crystal; space group; system; theory; result
Nb4CrN5; I4/m; -; OFR2; "density of states within about 0.2 eV of the Fermi energy 0.410 states/eV per atom; spin polarization around the Fermi energy 24.30 %; maximum site-projected spin moment 2.682 μ_B"
ZrRhGa; P-62m; -; DFT (r2SCAN); density of states within about 0.2 eV of the Fermi energy 0.567 states/eV per atom
SrAuAs; P-6m2; -; DFT (r2SCAN); "density of states within about 0.2 eV of the Fermi energy 0.199 states/eV per atom; average Fermi velocity 3.795 10⁵ m/s"
CoPt4; I4/m; (110) slab, 8.6 Å film; DFT-PBEsol; "density of states within about 0.2 eV of the Fermi energy 1.506 states/eV per atom; spin polarization around the Fermi energy -19.80 %; maximum site-projected spin moment 2.019 μ_B"